Relaxed structures from a DFT study of Mn on Al's site at the As core of the perfect 60° dislocation in AlAs (F-43m)

They can include metastable forms and reference structures, such as a clean host or a free molecule. Learned potentials proposed many of the starting structures, and made any amorphous part.

The defect in the dipole's cell (Al287As288Mn, charge +1, net moment 5 μB), relaxed in r2SCAN:
576
Lattice="18.933 -19.7561 -0.9002 22.6942 19.7561 0.4501 0 0 16.0645" pbc="T T T"
As 24.825 -0.432 -0.26
As 23.03 -3.704 -0.011
Al 18.353 -2.885 -0.026
Al 25.337 -2.864 -0.007
As 20.888 -6.992 0.145
Al 23.195 -6.169 0.123
As 16.12 -3.76 0.054
As 20.663 -16.876 0.203
Al 23.028 -16.03 0.199
As 23.201 -13.563 0.227
Al 25.554 -12.758 0.248
As 25.619 -10.269 0.218
Al 20.942 -9.455 0.209
As 27.974 -6.915 0.184
Al 16.284 -6.21 0.208
Al 30.312 -5.99 0.242
As 30.359 -3.424 0.151
Al 16.139 -16.067 0.261
As 16.296 -13.615 0.318
Al 18.594 -12.754 0.256
As 18.639 -10.295 0.256
Al 27.961 -9.433 0.258
As 14.06 -7.158 0.346
Al 14.096 -9.564 0.359
Al 32.901 -2.763 0.446
As 11.787 -10.317 0.508
Mn 11.71 -2.766 0.521
Al 9.489 -6.29 0.625
As 40.475 -0.445 0.606
Al 35.972 0.43 0.641
As 7.173 -7.038 0.72
As 33.579 -0.367 0.701
As 9.507 -3.897 0.777
As 36.523 2.848 0.778
Al 5.136 -2.859 0.854
Al 32.188 3.941 0.947
Al 34.489 7.03 0.895
As 5.692 -0.425 1.016
Al 1.211 0.445 1.048
As 32.17 6.339 1
Al 8.074 0.421 1.094
As 8.839 2.795 1.138
As 29.925 3.114 1.064
Al 29.857 10.301 1.1
Al 27.587 7.088 1.172
As 27.554 9.512 1.195
Al 11.338 3.506 1.325
As 11.326 6.034 1.263
As 25.333 6.191 1.296
Al 13.667 6.944 1.316
As 20.681 9.444 1.329
As 13.674 9.46 1.251
Al 16.024 10.278 1.314
Al 22.989 10.285 1.296
As 23.043 12.743 1.323
As 16.09 12.764 1.313
Al 18.451 13.566 1.35
Al 25.347 13.601 1.276
Al 25.461 3.745 1.358
As 18.409 6.149 1.376
Al 20.722 6.982 1.361
As 18.654 16.03 1.408
As 25.513 16.059 1.35
Al 21.03 16.878 1.411
As 16.245 2.831 1.458
As 23.219 2.861 1.464
Al 18.56 3.683 1.471
As 14.394 -0.534 1.576
Al 16.661 0.374 1.627
As 21.363 -0.437 1.731
As 28.264 -0.367 1.732
Al 23.626 0.425 1.71
As 19.53 -3.715 2.009
As 26.625 -3.652 2.043
Al 14.909 -2.982 2.033
Al 21.807 -2.877 1.97
Al 30.256 0.917 1.995
As 24.405 -6.973 2.146
Al 19.712 -6.172 2.148
Al 28.968 -2.762 2.093
Al 19.549 -16.037 2.219
Al 22.05 -12.738 2.236
As 22.109 -10.271 2.22
Al 24.436 -9.449 2.218
As 17.434 -7.018 2.223
Al 26.732 -6.132 2.17
As 17.223 -16.915 2.257
As 19.726 -13.578 2.258
Al 15.199 -12.767 2.343
As 29.124 -10.31 2.286
Al 17.496 -9.47 2.271
As 31.484 -6.885 2.278
As 12.829 -4.092 2.314
As 15.219 -10.334 2.375
Al 12.93 -6.448 2.387
Al 33.868 -6.136 2.415
Al 10.624 -9.54 2.531
As 34.034 -3.656 2.462
Al 36.471 -2.87 2.521
As 10.609 -7.139 2.591
As 37.027 -0.447 2.639
Al 39.402 0.413 2.623
Al 6.044 -6.229 2.741
As 11.273 -1.123 2.749
Al 32.656 0.692 2.748
Al 8.358 -3.116 2.753
Al 35.519 3.778 2.805
As 6.067 -3.795 2.854
As 33.227 3.06 2.928
As 35.593 6.203 2.885
As 8.913 -0.72 3.05
As 2.31 -0.413 3.044
Al 31.031 7.102 3.028
Al 4.688 0.447 3.063
As 5.242 2.878 3.103
Al 7.664 3.658 3.146
Al 28.775 3.905 3.1
As 30.994 9.508 3.087
As 7.782 6.142 3.165
As 28.739 6.313 3.162
Al 10.152 6.927 3.246
Al 12.511 10.341 3.24
Al 26.412 10.31 3.217
As 14.88 6.122 3.341
Al 24.176 7.008 3.309
As 17.193 9.442 3.329
As 24.127 9.457 3.295
Al 19.526 10.267 3.339
As 26.436 12.747 3.268
Al 21.925 13.575 3.343
As 12.636 2.729 3.371
As 26.607 2.906 3.369
Al 14.991 3.635 3.434
As 21.891 6.158 3.372
Al 17.216 6.965 3.373
As 19.594 12.734 3.354
As 22.132 16.035 3.408
Al 24.469 16.912 3.384
Al 13.117 0.282 3.517
As 19.767 2.859 3.498
Al 22.05 3.703 3.46
As 17.869 -0.444 3.692
Al 20.145 0.413 3.696
Al 27.048 0.495 3.695
As 24.823 -0.432 3.757
As 23.029 -3.703 4.007
Al 18.339 -2.877 3.994
Al 25.336 -2.864 4.01
Al 23.196 -6.167 4.14
As 16.099 -3.744 4.078
As 20.667 -16.876 4.217
Al 23.034 -16.034 4.215
As 23.203 -13.566 4.243
As 25.621 -10.272 4.236
Al 20.943 -9.454 4.226
As 20.89 -6.991 4.163
As 27.975 -6.915 4.201
Al 16.272 -6.195 4.228
As 30.359 -3.425 4.168
Al 11.645 -3.151 4.189
Al 16.138 -16.068 4.277
As 16.297 -13.617 4.337
Al 18.594 -12.752 4.272
Al 25.557 -12.762 4.268
As 18.64 -10.294 4.273
Al 27.962 -9.433 4.277
Al 30.312 -5.99 4.259
Al 14.087 -9.54 4.408
As 14.041 -7.125 4.423
As 11.782 -10.306 4.52
Al 32.899 -2.764 4.462
Al 9.471 -6.352 4.616
As 40.487 -0.445 4.618
As 7.151 -7.05 4.728
As 9.433 -3.95 4.721
As 33.575 -0.367 4.718
Al 35.966 0.431 4.655
As 36.522 2.848 4.795
Al 5.162 -2.844 4.896
Al 34.489 7.038 4.911
Al 32.189 3.944 4.963
As 32.17 6.343 5.016
As 5.808 -0.426 5.058
Al 1.229 0.443 5.056
Al 8.244 0.392 5.106
As 29.925 3.116 5.08
Al 29.85 10.29 5.114
As 8.865 2.797 5.16
Al 27.585 7.084 5.188
As 27.548 9.508 5.21
Al 11.359 3.514 5.333
As 11.332 6.039 5.274
As 25.33 6.189 5.313
Al 13.672 6.946 5.33
As 20.685 9.447 5.345
As 13.677 9.461 5.266
Al 16.026 10.279 5.329
Al 22.993 10.289 5.312
As 23.051 12.747 5.341
As 16.092 12.765 5.328
Al 25.357 13.607 5.295
Al 25.46 3.743 5.375
As 18.413 6.154 5.392
Al 20.725 6.985 5.376
Al 18.453 13.566 5.365
As 18.658 16.031 5.423
As 25.534 16.065 5.382
Al 21.035 16.878 5.425
As 16.25 2.848 5.471
As 23.217 2.86 5.48
Al 18.565 3.69 5.485
As 14.373 -0.509 5.592
As 21.352 -0.437 5.74
As 28.266 -0.366 5.747
Al 16.64 0.396 5.65
Al 23.618 0.424 5.723
As 19.525 -3.714 6.022
Al 14.899 -2.923 6.049
Al 21.803 -2.875 5.985
Al 30.255 0.92 6.014
As 26.626 -3.651 6.059
Al 28.969 -2.762 6.109
Al 19.548 -16.036 6.23
Al 22.05 -12.737 6.249
As 22.11 -10.27 6.235
Al 24.437 -9.448 6.233
As 17.433 -7.014 6.235
As 24.407 -6.972 6.162
Al 19.712 -6.171 6.163
Al 26.733 -6.131 6.187
As 17.222 -16.915 6.272
As 19.726 -13.577 6.272
As 29.125 -10.317 6.303
Al 17.498 -9.467 6.286
As 31.484 -6.887 6.294
As 12.694 -3.814 6.318
Al 15.2 -12.773 6.361
As 15.225 -10.342 6.395
Al 12.855 -6.253 6.389
Al 33.867 -6.137 6.43
Al 10.634 -9.525 6.546
As 34.033 -3.657 6.477
Al 36.469 -2.871 6.533
As 10.598 -7.115 6.608
Al 39.397 0.414 6.628
As 37.023 -0.447 6.651
Al 6.062 -6.215 6.762
Al 8.468 -3.097 6.797
Al 32.656 0.693 6.766
Al 35.519 3.779 6.821
As 6.153 -3.774 6.872
As 33.226 3.061 6.944
As 35.592 6.206 6.9
Al 31.035 7.11 7.044
As 9.095 -0.727 7.102
As 2.325 -0.412 7.051
Al 4.714 0.44 7.069
As 5.246 2.875 7.119
Al 28.777 3.909 7.116
As 31.001 9.52 7.102
Al 7.67 3.642 7.169
As 7.787 6.13 7.182
As 28.742 6.317 7.178
Al 26.418 10.317 7.234
Al 10.157 6.918 7.265
Al 24.177 7.011 7.326
As 17.197 9.45 7.345
As 24.131 9.461 7.312
Al 12.511 10.339 7.256
As 26.451 12.757 7.286
As 12.67 2.749 7.362
As 26.61 2.908 7.385
Al 15.003 3.659 7.445
As 14.889 6.14 7.359
As 21.892 6.161 7.388
Al 17.223 6.974 7.389
Al 19.529 10.271 7.354
As 19.597 12.737 7.369
Al 21.928 13.576 7.358
As 22.133 16.035 7.424
Al 24.469 16.914 7.401
As 19.766 2.86 7.514
Al 22.049 3.705 7.476
Al 13.182 0.3 7.558
As 17.864 -0.438 7.706
Al 20.143 0.413 7.71
Al 27.048 0.496 7.709
As 24.822 -0.431 7.769
As 23.03 -3.703 8.019
Al 18.324 -2.874 7.997
Al 25.337 -2.863 8.024
As 16.076 -3.741 8.08
As 20.664 -16.876 8.228
Al 23.03 -16.027 8.222
As 25.622 -10.271 8.249
Al 20.944 -9.454 8.241
As 20.89 -6.991 8.177
As 27.976 -6.916 8.217
Al 16.267 -6.193 8.236
Al 23.196 -6.167 8.155
As 30.36 -3.425 8.183
Al 16.139 -16.069 8.293
As 23.203 -13.562 8.254
Al 18.594 -12.753 8.287
Al 25.557 -12.759 8.276
As 18.641 -10.294 8.288
Al 27.964 -9.434 8.291
Al 30.313 -5.991 8.275
As 16.298 -13.618 8.355
Al 14.075 -9.506 8.392
As 14.013 -7.076 8.372
Al 11.64 -3.056 8.403
As 11.175 -0.663 8.429
As 11.781 -10.3 8.534
Al 32.9 -2.763 8.477
As 40.473 -0.446 8.622
Al 9.463 -6.373 8.652
As 33.577 -0.366 8.734
Al 35.969 0.431 8.67
As 7.145 -7.058 8.753
As 9.451 -3.98 8.783
As 36.522 2.85 8.81
Al 5.173 -2.848 8.905
Al 34.49 7.042 8.926
Al 1.207 0.447 9.047
Al 32.19 3.946 8.979
As 32.172 6.346 9.031
As 5.773 -0.432 9.091
Al 8.22 0.341 9.107
As 29.926 3.117 9.096
Al 29.849 10.283 9.132
As 8.86 2.761 9.177
Al 27.585 7.082 9.204
As 27.547 9.505 9.227
Al 11.354 3.476 9.326
As 11.333 6.017 9.29
As 25.33 6.189 9.328
Al 13.667 6.944 9.346
As 13.675 9.46 9.283
Al 16.024 10.279 9.345
Al 22.994 10.289 9.328
As 16.09 12.764 9.344
Al 25.359 13.605 9.31
Al 25.46 3.744 9.391
As 18.414 6.156 9.409
Al 20.726 6.987 9.393
As 20.686 9.448 9.362
As 23.052 12.747 9.356
Al 18.451 13.565 9.38
As 18.652 16.03 9.437
As 25.544 16.061 9.391
Al 21.027 16.877 9.436
As 16.25 2.847 9.488
As 23.218 2.861 9.496
Al 18.565 3.692 9.503
As 14.415 -0.517 9.663
Al 16.674 0.396 9.692
Al 23.622 0.424 9.736
As 21.356 -0.436 9.752
As 28.267 -0.366 9.762
As 19.521 -3.712 10.025
Al 21.801 -2.875 9.994
Al 30.258 0.919 10.025
As 26.626 -3.651 10.074
Al 14.939 -2.933 10.094
Al 28.969 -2.761 10.124
Al 19.549 -16.039 10.244
As 22.112 -10.271 10.25
Al 24.438 -9.449 10.247
As 17.426 -7.014 10.243
As 24.407 -6.972 10.177
Al 19.707 -6.17 10.173
Al 26.733 -6.132 10.202
As 17.225 -16.92 10.285
As 19.728 -13.579 10.286
Al 22.051 -12.738 10.263
As 29.125 -10.319 10.317
Al 17.494 -9.466 10.297
As 31.483 -6.887 10.31
Al 15.195 -12.754 10.368
As 15.21 -10.315 10.39
Al 12.886 -6.334 10.413
Al 33.866 -6.138 10.447
As 12.774 -3.921 10.364
As 34.032 -3.657 10.492
Al 36.468 -2.871 10.549
Al 10.633 -9.537 10.57
As 10.603 -7.132 10.636
Al 39.4 0.411 10.643
As 37.026 -0.448 10.665
Al 6.056 -6.227 10.787
Al 8.448 -3.123 10.847
Al 32.658 0.695 10.781
Al 35.519 3.783 10.837
As 6.135 -3.788 10.894
As 35.592 6.211 10.916
Al 4.615 0.462 11.041
As 33.227 3.063 10.96
As 2.26 -0.411 11.052
As 5.232 2.881 11.127
Al 28.777 3.906 11.133
Al 31.034 7.105 11.061
As 30.999 9.512 11.12
As 8.961 -0.726 11.221
Al 7.66 3.651 11.164
As 7.782 6.136 11.19
As 28.741 6.314 11.195
Al 10.155 6.913 11.271
Al 24.179 7.01 11.342
As 24.13 9.46 11.328
Al 12.51 10.338 11.272
Al 26.416 10.313 11.252
As 26.444 12.752 11.305
As 12.657 2.751 11.394
As 26.609 2.906 11.401
As 14.885 6.138 11.375
As 21.894 6.162 11.404
Al 17.222 6.973 11.405
As 17.195 9.448 11.361
Al 19.528 10.27 11.37
As 19.593 12.736 11.384
Al 21.924 13.574 11.372
As 22.124 16.033 11.434
Al 24.458 16.909 11.404
As 19.771 2.863 11.531
Al 15.006 3.659 11.465
Al 22.053 3.707 11.492
Al 13.265 0.351 11.635
As 17.899 -0.438 11.733
Al 20.168 0.418 11.73
Al 27.049 0.495 11.725
As 24.824 -0.432 11.784
As 23.027 -3.704 12.032
Al 18.354 -2.874 12.019
Al 25.335 -2.864 12.038
As 16.119 -3.751 12.103
As 20.661 -16.876 12.246
Al 23.026 -16.028 12.238
As 20.888 -6.992 12.188
As 27.975 -6.917 12.233
Al 23.195 -6.168 12.168
As 30.36 -3.425 12.2
Al 16.14 -16.07 12.303
As 23.201 -13.562 12.272
Al 18.595 -12.755 12.301
Al 25.556 -12.76 12.291
As 18.64 -10.296 12.298
As 25.621 -10.271 12.265
Al 20.943 -9.455 12.254
Al 27.963 -9.435 12.306
Al 16.274 -6.203 12.255
Al 30.312 -5.99 12.291
As 11.229 -0.87 12.271
As 16.297 -13.618 12.356
Al 14.081 -9.515 12.417
As 14.025 -7.092 12.418
Al 11.708 -3.279 12.462
Al 32.901 -2.763 12.494
As 11.783 -10.301 12.559
As 40.467 -0.447 12.645
Al 9.465 -6.396 12.687
As 33.58 -0.367 12.749
Al 35.973 0.43 12.687
As 7.142 -7.071 12.773
As 9.445 -4.005 12.823
As 36.524 2.849 12.824
Al 5.137 -2.863 12.915
Al 34.49 7.042 12.946
Al 32.19 3.946 12.996
As 32.172 6.346 13.049
As 5.607 -0.418 13.064
Al 1.198 0.448 13.076
Al 7.95 0.424 13.11
As 29.926 3.117 13.113
As 8.822 2.777 13.185
Al 27.584 7.079 13.221
As 27.544 9.501 13.245
Al 29.848 10.274 13.151
As 11.325 6.021 13.307
As 25.329 6.187 13.345
As 13.673 9.458 13.299
Al 22.992 10.287 13.344
Al 25.349 13.6 13.327
Al 11.337 3.487 13.357
Al 25.46 3.743 13.407
As 18.415 6.158 13.425
Al 13.665 6.942 13.363
Al 20.726 6.987 13.409
As 20.684 9.448 13.378
Al 16.023 10.277 13.362
As 23.045 12.745 13.372
As 16.088 12.763 13.36
Al 18.449 13.565 13.396
As 25.515 16.056 13.402
As 16.255 2.852 13.508
As 23.218 2.86 13.512
Al 18.569 3.695 13.519
As 18.65 16.029 13.453
Al 21.025 16.876 13.452
As 14.458 -0.509 13.694
Al 16.707 0.405 13.709
As 21.367 -0.438 13.774
As 28.265 -0.365 13.779
Al 23.629 0.424 13.755
As 19.534 -3.718 14.049
Al 21.81 -2.878 14.015
Al 30.257 0.919 14.043
As 26.624 -3.651 14.09
Al 14.932 -2.964 14.09
Al 28.968 -2.762 14.14
As 24.404 -6.972 14.193
Al 19.714 -6.175 14.19
Al 26.731 -6.132 14.217
As 17.222 -16.914 14.303
Al 19.549 -16.039 14.265
As 19.726 -13.579 14.304
Al 22.05 -12.738 14.282
As 22.108 -10.271 14.267
As 29.124 -10.317 14.334
Al 17.5 -9.473 14.313
Al 24.435 -9.449 14.263
As 17.436 -7.022 14.26
As 31.484 -6.887 14.326
Al 15.202 -12.776 14.379
As 15.226 -10.347 14.397
Al 12.906 -6.296 14.459
Al 33.867 -6.138 14.464
As 12.793 -3.895 14.515
As 34.034 -3.657 14.51
Al 10.639 -9.524 14.594
Al 36.471 -2.871 14.568
As 10.624 -7.118 14.669
As 37.028 -0.447 14.686
Al 39.402 0.413 14.668
Al 6.05 -6.229 14.804
As 11.129 -0.894 14.813
Al 32.658 0.692 14.796
As 6.119 -3.793 14.895
Al 8.43 -3.112 14.878
Al 35.52 3.776 14.852
As 35.594 6.202 14.931
As 33.227 3.059 14.976
As 8.762 -0.662 15.1
As 2.255 -0.412 15.085
Al 4.606 0.467 15.098
As 5.228 2.884 15.148
Al 28.777 3.908 15.149
Al 31.036 7.109 15.079
As 31.005 9.518 15.139
Al 7.652 3.659 15.186
As 7.778 6.142 15.21
As 28.743 6.317 15.211
Al 10.151 6.918 15.291
As 24.127 9.458 15.345
Al 12.51 10.339 15.289
Al 26.413 10.311 15.269
As 26.44 12.748 15.32
As 12.656 2.789 15.427
As 26.61 2.907 15.417
As 14.888 6.143 15.391
As 21.892 6.16 15.421
Al 17.223 6.975 15.422
Al 24.177 7.009 15.359
As 17.195 9.449 15.377
Al 19.527 10.27 15.387
As 19.591 12.735 15.401
Al 21.92 13.573 15.389
Al 24.446 16.909 15.424
As 19.769 2.86 15.547
Al 15.012 3.664 15.488
Al 22.051 3.705 15.509
As 22.116 16.032 15.452
Al 13.148 0.366 15.582
As 17.909 -0.448 15.746
Al 20.173 0.416 15.749
Al 27.049 0.496 15.743
